{"compound": "low-density amorphous InGaZnO4 (5.24 g/cm³)", "system": "Zn atom (bonded to 3 O; to 4 O without the defect; 2.48 Å from the defect) at an O vacancy (charge 0; the missing O was bonded to 1 Ga and 3 Zn; nearest metals Ga at 1.6 Å, Zn at 1.7 Å, Zn at 2.5 Å, Zn at 2.6 Å and Zn at 3.7 Å)", "method": "r2SCAN meta-GGA", "remark": "not checked against measurements; a learned potential made the glass; with the core hole its sign may differ", "Zn 1s binding energy shift without final-state effects, relative to the Zn average in the defect-free film [eV]": 0.58, "initial-state ΔBE(Zn 1s) vs. the same atom without the defect [eV]": 0.83}